At the r²SCAN level, ScHfSi (P4/nmm) shows an average formation energy E_f for a vacancy set of 2.29 eV.
According to r²SCAN, MgAlBO4 (P21) has a crystal density of 3.48 g/cc and a cohesive energy (E_coh) of 6.26 eV per atom. In experiments on MgAlBO4 (sinhalite, Pnma), the density is 3.48 g/cm³ (single crystal, natural gem, some iron).
At the HSE level, orthorhombic Ba₃Cu₂ScInO₅Te₂ (Cmmm) shows a calculated bandgap of 1.9 eV.
According to r²SCAN, the monoclinic Bi₉AuNb₄W₄O₃₆ (010) surface (Pm) (on: cation) (remark: with the H2O split) has a ΔE_ads(H₂O) at a metal/metalloid cation site of -1.93 eV and an adsorption energy difference (H₂O minus NH₃) at a metal or metalloid cation site of -0.21 eV.
At the r²SCAN+rVV10, against HSE06's band edges level, As incorporated on the Se sublattice (As_Se) in tetragonal NaLaSe₂ (I4₁/amd) shows a min(ET − EV, EC − ET) for the deepest defect level of 1.22 eV, a donor transition level below the conduction band minimum of 2.10 eV and a dopant acceptor ionisation energy from the valence-band edge of 1.22 eV.
According to HSE, orthorhombic La₃GaO₆ (Cmc2₁) has a total magnetic moment per atom of 0.0 μB per atom.
At the r²SCAN, against HSE06's band edges level, interstitial H in AgAlSi2As4 (I-4) shows a donor transition level below the conduction band minimum of 0.59 eV, an energy of the defect's acceptor level (E_VBM = 0) of 0.84 eV, a min(ET − EV, EC − ET) for the deepest defect level of 0.59 eV and a formation energy of H_i⁺ at the VBM of 0.96 eV.
According to r²SCAN, GaAlO3 (R-3) has a crystal density of 5.30 g/cc, a signed distance to the hull of all other phases (positive above) of 13 meV per atom and a cohesive energy (E_coh) of 5.68 eV per atom.
According to r²SCAN+rVV10, Ba2PdGaSiP (Pmm2) has a total magnetic moment per atom of 0.0 μB per atom.
According to r²SCAN+D4, monoclinic GeSeS (P2₁/c) has an enthalpy of formation of -0.3 eV per atom.
According to r²SCAN, the orthorhombic YHf₂WRe₅ (310) surface (Cmcm) has an electron work function of 3.7 eV.
According to r²SCANh, Sr16Ti6IrNbO32 (P-1) has an enthalpy of formation of -3.2 eV per atom.
At the r²SCAN level, the (11-1) surface of Cu2CdGe3S8 (C2) (another cut) (remark: may be polar) shows a surface energy γ of 0.4 J/m^2.
At the r²SCAN+rVV10 level, cubic Ba₃PtO (Pm3̄m) shows a V/N of 29 Å^3/atom.
At the r²SCAN level, the (101) surface of LaNi2Zn3 (Pnma) (no spin) shows a surface energy γ of 1.0 J/m^2.
According to r²SCAN, the rhombohedral Li₃Ta₅V₃Fe₃Co₅Si₈ (0001) surface (R3m) (without spin polarization) (remark: may be polar) has a surface energy γ of 2.1 J/m^2.
At the r²SCAN level, the tetragonal TmCoGa₅ (102) surface (P4/mmm) (without spin polarization) shows an electron work function of 4.3 eV.
At the r²SCAN level, monoclinic Ga₃RhO₆ (C2/m) shows a crystal density of 6.29 g/cc, a signed distance to the hull of all other phases (positive above) of 24 meV per atom and a cohesive energy (E_coh) of 4.87 eV per atom.
At the HSEsol level, monoclinic Mg₆Cd₆PbSn₁₁P₂₄ (C2) shows an enthalpy of formation of -0.2 eV per atom.
At the r²SCAN+rVV10 level, tetragonal InGaAs₂ (I4̄2d) shows a modulus of rigidity of 37 GPa and an E-modulus of 93 GPa.
According to r²SCAN, tetragonal Ba₂SrO₂(O₂) (P4/nmm) has a static dielectric constant of 24.
According to r²SCAN+rVV10, the monoclinic Sr₆Bi₂Te₃ (021) surface (C2/m) has a surface energy γ of 0.5 J/m^2.
According to r²SCAN, orthorhombic BaSrSmAgO₅ (Pmc2₁) has a crystal density of 6.79 g/cc and a signed distance to the hull of all other phases (positive above) of -12 meV per atom.
According to r²SCAN+rVV10, orthorhombic In₄GaTe₅ (Cmcm) has a V/N of 35 Å^3/atom.